DFT results

monoclinic ZrO2 in P21/c, Sc on Zr's site next to a vacancy of O, charge +2, spin 1/2, on the O site with 3 Zr at a mean 2.09 Å, about C1 symmetry, nucleus: Zr with 7 O at 2.04 to 2.28 Å, 4.66 Å from the atom with the most spin / HSE / e²qQ/h (⁹¹Zr) -25.2 MHz / quadrupolar asymmetry parameter η_Q 0.43 / Voronoi spin population of the atom 0.002 electrons / local p-channel spin population (PAW-sphere projection) 0.001 electrons
ordered Hf0.5Zr0.5O2 in Pc, W–Mg complex (W_Hf–Mg_Hf), polar orthorhombic phase, Hf and Zr in alternate (001) planes, charge -2, spin 1, about C1 symmetry, nucleus: Zr with 7 O at 2.07 to 2.31 Å, 3.4 Å from the atom with the most spin / DD-PBE0 on HSE06 geometries (remark: not checked against measurements) / e²qQ/h (⁹¹Zr) -20.7 MHz